We ran r2SCAN+U on cubic Ni₄Cu₃CaO₁₂ (No. 204) and found that its EFG asymmetry (Ni) is 0.00, its magnitude of e²qQ/h at the Ni site is 6.60 MHz, its highest pure quadrupole resonance frequency of nickel is 3.30 MHz, its Vzz(O) is -15.5 ×10²¹ V/m², its EFG asymmetry (O) is 0.19 and its magnitude of e²qQ/h at the O site is 9.60 MHz.
We ran r2SCAN+U on monoclinic PuAcK₂O₆ (No. 14) and found that its absolute value of the spin moment μS at the Pu site (SOC included) is 1.17 μB.
When rhombohedral RhNi₇Mg₃Y (No. 160) is calculated with DFT-r2SCAN, the plasma frequency is 3.07 eV, the √⟨v_F²⟩ is 2.37 ×10⁵ m/s, the electrical resistivity times electron MFP is 14.2 ×10⁻¹⁶ Ω m², the lowest plasma frequency ωp is 2.89 eV, the plasma frequency along the direction where it is highest is 3.15 eV and the best-axis ρλ is 13.6 ×10⁻¹⁶ Ω m².
We ran DFT-r2SCAN on tetragonal V₂YSi₂ (No. 139) and found that its bare conduction-electron plasma energy Ep is 3.02 eV, its smallest eigenvalue of the unscreened plasma frequency tensor is 1.41 eV, its lowest bulk plasmon energy is 17.68 eV, its total solar absorptance of an opaque surface is 47 %, its luminous transmittance T_lum for a 10 nm thin film is 23 % and its energy width ΔE of the hyperbolic window is 0.01 eV.
When KNaFe2Br8 (P-3) is calculated with r2SCAN+U+rVV10, the E_hull is 24 meV/atom and the crystallographic density Dx is 3.55 g cm⁻³.
We ran DFT-r2SCAN on cubic RhRuNbMg (No. 216) and found that its imaginary part of the interband dielectric function at 3 eV is 26 and its imaginary part of the interband dielectric function at 5 eV is 11.
When tetragonal Ga₄Ir₃MnCa₂ (No. 115) is calculated with DFT-r2SCAN, the average Bader volume of Ca is 13.2 Å^3, the average Bader volume of Mn is 14.3 Å^3, the average Bader volume of Ir is 26.4 Å^3 and the average Bader volume of Ga is 15.5 Å^3.
We ran r2SCAN+rVV10 on monoclinic TmSmRb₂S₄ (No. 10) and found that its density-of-states mass of conduction electrons is 1.1 mₑ, its effective conduction band density of states (300 K) is 2.9e+19 cm⁻³, its energy difference between the first and second conduction bands is 0.01 eV, its mh* is 0.88 mₑ, its hole density-of-states effective mass is 1.7 mₑ and its valence band effective density of states Nv at 300 K is 5.6e+19 cm⁻³.
We ran DFT-r2SCAN on tetragonal CeLaO₂Te (No. 107) and found that its Vzz(La) is 8.58 ×10²¹ V/m², its EFG asymmetry (La) is 0.06, its magnitude of e²qQ/h at the La site is 42.7 MHz, its highest pure quadrupole resonance frequency of lanthanum is 9.15 MHz, its Vzz(O) is -0.54 ×10²¹ V/m² and its EFG asymmetry (O) is 0.86.
When trigonal MoPdBaO₆ (No. 149) is calculated with DFT-r2SCAN, the compression modulus is 95 GPa.
When Ti3CSe3 (P21/m) is calculated with DFT-r2SCAN, the lightness in the CIE L*a*b* color space is 68, the a* value is 0.00, the colour coordinate b* is 0.00 and the C* value in CIELAB color space is 1.
When orthorhombic PdBa₂ (No. 62) is calculated with DFT-r2SCAN, the density of states at the Fermi level is 0.77 per eV per atom.